First-principles data

Formula  Case  Theory  Remark  Reacting C-H distance at the transition state [Å]  Reacting H-Ru distance at the transition state [Å]  Reacting C-Ru distance at the transition state [Å]
clean Ru(0001)  reaction HfCp(NMe2)3 → C11H22HfN3* + H* (by C-H scission; HfCp(NMe2)3 = (cyclopentadienyl)tris(dimethylamido)hafnium) at a full inhibitor layer of butyl(dimethylamino)dimethylsilane (bound by SiMe2(nBu)(NMe2) → SiC8H20N* + ½ H2; 1.9 per nm²), A = 1.57 nm² per cell  r2SCAN+rVV10  the inhibitors move aside, over an unknown barrier  1.88  3.75  3.85